PtZrSi (space group Pnma, no. 62), neutral vacant Pt site (Va_Pt), cell size N_atoms = 24 / PBE / average outward relaxation of the first-neighbor shell around the defect: -0.084 Å / maximum host-atom displacement: 0.111 Å
Al₅Cu, (001) film, ~13 Å thick ({111} of the parent cubic lattice) / RPBE / vacuum work function: 3.88 eV
Bi₂LaLi₃, (10-10) film, thickness of about 12 Å, with substitution of the outermost Li by Cu / PBEsol / IP: 4.42 eV
rhombohedral Bi₂Se₃, sheet, layer count 2 / PBE / conduction band minimum below the vacuum level: 5.08 eV